Simulation summary

WMo2Se3Te3, neutral Te-on-Se antisite (next to 3 Mo) in a sheet, 27-atom cell by r2SCAN meta-GGA (remark: doubtful) => electron affinity 3.70 eV
Bi5SbSe3Te6 in Cm, monoclinic, two-dimensional crystal, 1 ML by SCAN+rVV10 (remark: doubtful) => electron affinity 4.74 eV
K4BeP2 in R-3m, (11-20) surface, 5.5 Å film by DFT (PBEsol) => electron affinity 1.29 eV
MgPb4S2Se3 (11-20) in R3m, rhombohedral, film thickness 4.2 Å by TASK (remark: doubtful: the cells may differ in a second way, such as a distortion that only some of them made, so their differences needn't come from the stated change) => electron affinity 2.00 eV
WMoS2Te2, Se replacing S (Se_{S}) (next to 1 Mo and 2 W) in a sheet, substitution level 1/12 by MS-B86bl (remark: doubtful) => electron affinity 3.24 eV
Mg2CdS2Se in Cmc21, (100) surface, 6.2 Å film by r2SCAN meta-GGA => electron affinity 3.09 eV
Ga2AsBi (110) in I-42d, tetragonal, film thickness 19.1 Å by r2SCAN meta-GGA => electron affinity 4.18 eV
magnesium indium selenide (101) in I-42m, tetragonal, film thickness 15.5 Å by DFT (PBEsol) => electron affinity 4.86 eV
WTiO4, (110) surface slab, thickness ≈ 7 Å, indexed as {100} in the underlying tetragonal cell, Se substituted for the outermost O by DFT (PBEsol) => electron affinity 5.05 eV
InAlCl6, two-dimensional crystal by TM => electron affinity 3.74 eV
SnGeTe2 (010) in Cm, monoclinic, film thickness 8.6 Å by HISS => electron affinity 3.93 eV
FrAsH (010) in C2/m, monoclinic, film thickness 5.7 Å by DFT (PBEsol) => electron affinity 1.12 eV
palladium(IV) fluoride in Cmce, orthorhombic, two-dimensional crystal, 2 monolayers by HSE06+D3(BJ) (remark: doubtful) => electron affinity 9.87 eV
Ge3As2P in C2/m, monoclinic, two-dimensional crystal, 2 monolayers by vdW-DF2 => electron affinity 4.27 eV
CoPS in P21/c, (110) surface, 11.3 Å film by r2SCAN meta-GGA => electron affinity 4.91 eV
GaAl3N2P2 (11-20) in P3m1, trigonal, film thickness 8.7 Å by DFT (PBEsol) => electron affinity 4.15 eV
CsAlH2 (100) in Cmcm, orthorhombic, film thickness 11.9 Å by r2SCAN+SOC => electron affinity 1.40 eV
BaCaBiBr in R-3m, (10-11) surface, 13.5 Å film by DFT (PBEsol) => electron affinity 2.02 eV
CsAuTeSe2 (001) in C2/c, monoclinic, film thickness 10.9 Å by DFT (PBEsol) => electron affinity 3.58 eV
RbKCaH4 (100) in I4mm, tetragonal, film thickness 11.0 Å by HSE06 hybrid DFT => electron affinity 0.71 eV
thallium monofluoride (010) in Pmmn, orthorhombic, film thickness 17.8 Å by DFT (PBEsol) => electron affinity 3.01 eV
InGaAs2 (100) in P-4m2, tetragonal, film thickness 6.2 Å by HISS => electron affinity 4.50 eV
LaHfSbO6 (11-20) in P312, trigonal, film thickness 5.4 Å by DFT (PBEsol) => electron affinity 4.27 eV
LiSrAs (010) in Pnma, orthorhombic, film thickness 4.5 Å by r2SCAN meta-GGA => electron affinity 2.21 eV